Simulation summary

1. Ga5InN6 [No. 156]: r2SCAN electron effective mass 0.14 m_e
2. Si3Ge2Sn [P3m1], +1.2% biaxial strain in the (10-10) plane: PBEsol volume 23.4 Å³/atom
3. ordered In0.5Ga0.5S, two-dimensional structure: LDA electron effective mass 0.21 m_e
4. KLaZr2O6 [No. 25]: r2SCAN (remark: doubtful: it includes the strain energy of another functional's geometry) formation energy -3.54 eV/atom
5. VNi3N [Pm-3m]: PBE largest spin moment on one atom 2.025 μB
6. InGaPAs [R3m]: PET-MAD-S 1.6 (machine-learned potential) volume 24.3 Å³/atom
7. MnSe (manganese selenide) [No. 26]: LDA magnetic moment 0.00 μB/atom
8. K3Ta2NbO9 [No. 123], shear strain of +2.25% between the [100] and [001] directions: SevenNet-l3i5 (machine-learned potential) (remark: without LO-TO splitting) highest zone-center phonon 786 cm-1
9. In4S3Se3 [R32], -1.2% biaxial strain in the (10-10) plane: r2SCAN volume 23.8 Å³/atom
10. beta-silicon carbide, +2% biaxial strain parallel to (001): PET-MAD-S 1.6+D3(BJ) (machine-learned potential) energy relative to the unstrained cell 9.772 meV/atom, mean in-plane stress, positive in tension 7.486 GPa
11. In3AlGa2Se6, sheet, +2.4% biaxial strain in its plane: PBEsol calculated band gap 1.32 eV
12. BaPbHf2O6 [No. 25]: r2SCAN volume 14.3 Å³/atom
13. ordered Mg0.5Zn0.5O [No. 160]: PBE formation energy -2.01 eV/atom
14. TaCr3VN5 [Cm], +2.4% uniaxial strain along [010]: PBEsol longest distance from Ta to its first shell of neighbours 2.139 Å, mean transverse strain -0.461 %
15. GeZn2PAs [P4mm]: PBE density 4.942 g/cm³, mean distance to the nearest neighbour 2.534 Å, lattice constant a 4.066 Å, lattice constant c 6.288 Å, mean distance from the Ge site to its 9 nearest neighbours 2.950 Å
16. FeCuSi4 [R-3m]: PBE density of states within about 0.2 eV of the Fermi level 0.339 states/eV per atom
17. Ga2Al2SnO8 [No. 12]: HSE06@PBE calculated band gap 4.80 eV
18. WGeSi [No. 107], +0.75% biaxial strain parallel to (001): LAK volume 14.6 Å³/atom
19. Pb3HfTi2O9 [Pmm2]: HSE03 calculated smallest direct gap 3.397 eV
20. Zr2WHfSi4 [No. 6]: r2SCAN volume 16.4 Å³/atom
21. CsInO2 [No. 194], under 4 GPa pressure: PBE electron effective mass 0.29 m_e
22. CsRbCd2F6 [Fm-3m], -2% uniaxial strain along [111]: PBE lattice constant a 9.048 Å, density 4.999 g/cm³, mean distance to the nearest neighbour 2.444 Å, shortest distance from F to its first shell of neighbours 2.262 Å, longest distance from F to its first shell of neighbours 2.262 Å, mean transverse strain 0.696 %
23. α-LiBi: r2SCAN mean Fermi velocity 13.84 10⁵ m/s
24. ordered Ta0.25Nb0.75 [No. 225]: PBEsol density of states within about 0.2 eV of the Fermi level 1.461 states/eV per atom, mean Fermi velocity 5.347 10⁵ m/s